rhombohedral CScSeY(112̄0) surface (R3m), 3.6 Å thin film by r2SCAN+rVV10 -> ionisation energy 3.8 eV
GaSe (P-6m2), Mg substituting for Ga (site 1 of 2), 1 in 16 by r2SCAN+D3(BJ) -> lattice parameter a 3.787 angstrom, length of lattice vector c 15.75 angstrom, average distance from the dopant site to its 4 nearest neighbors 2.526 angstrom, volumetric strain based on volume per atom -0.419 %
rhombohedral Au₃BaSi(112̄0) surface (R3m), 6.8 Å thin film by HSE03 -> computed bandgap energy 0.0 eV
orthorhombic BrI₃K₂Te (Fmm2) by r²SCAN -> conduction-band effective mass 0.49 m_e